DFT results

At the DD-r2SCANH level, C₈H₂₈F₆N₂O₄V₂ (space group P1̄) (at p = 1 GPa) shows a net magnetic moment of 0.04 μB/atom. At the PET-MAD-S 1.6 (machine-learned potential) level, La4ZnAg2In (space group R-3m) (remark: without LO-TO splitting) shows a highest zone-center phonon frequency of 125 cm-1. According to SCAN, Ni₂TiLaGe₂ (space group P3̄m1) (remark: doubtful: it includes the strain energy of another functional's geometry) has a formation energy of -0.84 eV/atom. At the DFT (PBEsol) level, SnCdNa₂Cl₆ (space group R3) shows a calculated band gap of 2.61 eV. According to HSE06 hybrid DFT, MgZn4Se2Te3 (space group R3m) (-2% uniaxial strain along [11-20]) has a calculated smallest direct gap of 1.523 eV. At the DFT-LDA level, FeNbTi₃ (space group C2/m) (at p = 8 GPa) shows a density of states within about 0.2 eV of the Fermi level of 0.991 states/eV per atom. According to HSEsol, Zn₄Ru₂Y₃ (space group C2/m) ((001) in-plane biaxial strain of +3%, no out-of-plane cell relaxation) has a density of states within about 0.2 eV of the Fermi level of 0.460 states/eV per atom, an energy relative to the unstrained cell of 20.49 meV/atom and a mean in-plane stress, positive in tension of 5.364 GPa. According to DFT (PBEsol), Au₄Pd₃La₂ (space group Fmmm) ((100)-plane biaxial strain: -1%) has a calculated band gap of 0.00 eV.